Simulation summary

thermal ALD of CoAl on Al/Co-terminated CoAl(110) from CoCp(CO)2, then AlCl3, then H2, doses: 10 Pa for 2 s then 100 Pa for 10 s then 100 Pa for 10 s, with 5 s purges
functional: a mean-field microkinetic model on r²SCAN+rVV10//rev-vdW-DF2 (worse than guessing on published processes)
remark: this model missed its lab check; the model has no sink for the precursor's carbon, so any that stays limits growth; the slab's lower magnetic state isn't used; no growth of CoAl, with solid C favoured; that may be false, as this functional puts deposition too far uphill
net Al growth per cycle at 200 °C: 0.00 atoms/nm²
net Co growth per cycle at 200 °C: 0.00 atoms/nm²

thermal ALD of TiAl on Al-terminated γ-TiAl(110) from TiF4, then Al(CH3)3, then H2, doses: 10 Pa for 2 s then 100 Pa for 10 s then 100 Pa for 10 s, with 5 s purges
functional: a mean-field microkinetic model on RPBE//rev-vdW-DF2 (worse than guessing on published processes)
remark: this model missed its lab check; saturation is unsure, as dense layers rebuild the surface; etching, with solid C favoured; that may be false, as this functional puts deposition too far uphill; the amount may depend on the film's assumed reach; the co-reactant alone keeps depositing its own metal; etching may be this functional's error
net Al growth per cycle at 400 °C: -7.5 atoms/nm²
net Ti growth per cycle at 400 °C: -7.5 atoms/nm²

IrAl deposition by thermal ALD with successive Ir(C5H7O2)3, AlCl₃ and H₂ exposures on IrAl(110) (mixed Al/Ir termination), doses: 10 Pa for 2 s then 100 Pa for 10 s then 100 Pa for 10 s, with 5 s purges, acac: acetylacetonate
functional: a mean-field microkinetic model on r²SCAN+rVV10//rev-vdW-DF2 (worse than guessing on published processes)
remark: this model missed its lab check; the model has no sink for the precursor's carbon, so any that stays limits growth; no growth of IrAl, with solid Al2O3 favoured; that may be false, as this functional puts deposition too far uphill
net Al growth per cycle at 100 °C: 0.00 atoms/nm²
net Ir growth per cycle at 100 °C: 0.00 atoms/nm²
net Al growth per cycle at 200 °C: 0.00 atoms/nm²
net Ir growth per cycle at 200 °C: 0.00 atoms/nm²

thermal ALD, film: Al<sub>3</sub>Ti, starting surface: Al<sub>3</sub>Ti(110), Al-terminated, pulse sequence: Ti(C<sub>6</sub>H<sub>6</sub>)<sub>2</sub>, AlI<sub>3</sub>, H<sub>2</sub>, doses: 10 Pa for 2 s then 100 Pa for 10 s then 100 Pa for 10 s, with 5 s purges
functional: a mean-field microkinetic model on optB88-vdW//rev-vdW-DF2 (worse than guessing on published processes)
remark: this model missed its lab check; the model has no sink for the precursor's carbon, so any that stays limits growth; no growth of Al3Ti, with solid TiC favoured; that may be false, as this functional puts deposition too far uphill; the lack of growth may be false, as a ligand can't leave in the model
net Al growth per cycle at 100 °C: 0.00 atoms/nm²
net Ti growth per cycle at 100 °C: 0.00 atoms/nm²